Calculated properties

PBEsol (partly with r²SCAN force constants) + T-matrix and Boltzmann transport gives a carbon atom occupying a boron lattice site in zincblende boron phosphide [F-43m, #216] (neutral charge state, 1 unpaired electron, defect concentration 1 × 10²⁰ cm⁻³) (remark: the same calculation in r2SCAN missed its lab check; leaves out scattering by the defect's spin or reorientation; from a small supercell, whose images affect the defect strongly; sensitive to a small gap between the defect's levels) a lattice contribution to the thermal conductivity at 200 K of 799 W m-1 K-1, a lattice contribution to the thermal conductivity at 400 K of 300 W m-1 K-1 and a lattice contribution to the thermal conductivity at 600 K of 185 W m-1 K-1.
r²SCAN + Boltzmann transport (3- and 4-phonon and isotope scattering) predicts that aluminum antimonide [F-43m, #216] (remark: only informally compared with measurements) has a lattice contribution to the thermal conductivity at 200 K of 104 W m-1 K-1, a lattice contribution to the thermal conductivity at 300 K of 62.8 W m-1 K-1, a lattice contribution to the thermal conductivity at 400 K of 43.1 W m-1 K-1 and a lattice contribution to the thermal conductivity at 600 K of 25.2 W m-1 K-1. Measurements on it find a thermal conductivity of 0.56 W/(cm K) (zincblende, polycrystal, 300 K, large grain).